{"formula": "Zn2PdY", "sg": "Cmcm, no. 63", "xc": "DFT (r2SCAN)", "EFG Vzz (Zn) [×10²¹ V/m²]": -2.36, "EFG asymmetry parameter η at the Zn site": 0.82, "Zn NQCC (absolute value) [MHz]": 6.96, "position of the highest-frequency peak in the zinc NQR spectrum [MHz]": 1.90}
{"formula": "Ca2MgAu2In3", "sg": "Cm", "xc": "DFT (r2SCAN)", "EFG Vzz (Mg) [×10²¹ V/m²]": 0.94, "EFG asymmetry parameter η at the Mg site": 0.90, "Mg NQCC (absolute value) [MHz]": 4.53, "position of the highest-frequency peak in the magnesium NQR spectrum [MHz]": 1.22}